Calculated properties

Task: estimate the rev-vdW-DF2 result for Ni on Hf's site in free-standing monolayer 1T-HfS2 (remark: such values missed their lab check).
Answer: transition level above valence band (0/-1) 0.77 eV, transition level below conduction band (0/-1) 0.45 eV, transition level relative to the vacuum level (0/-1) -5.75 eV, transition level above valence band (-1/-2) 1.34 eV, transition level below conduction band (-1/-2) -0.12 eV and transition level relative to the vacuum level (-1/-2) -5.18 eV

Task: estimate the LC-ωPBE-D3(BJ)/SMD//B3LYP-D4 result for the aqueous cleavage of the Si-O bond of Si(CH3)3-OSi(OH)3 (a cluster model of a silylated oxide or low-k film) by HO2⁻ (keeping its O-O bond) (3 further explicit waters, etchant at 1 mol/L, associative path) (remark: this method missed its lab check).
Answer: Gibbs energy of the reactant complex relative to the separated reactants (25 °C) -14.0 kJ/mol, Gibbs energy of the intermediate relative to the separated reactants (adduct, 25 °C) 58.5 kJ/mol, Gibbs energy of the second transition state relative to the separated reactants (Si-O breaks, 25 °C) 68.9 kJ/mol and Gibbs energy of the product complex relative to the separated reactants (25 °C) 9.0 kJ/mol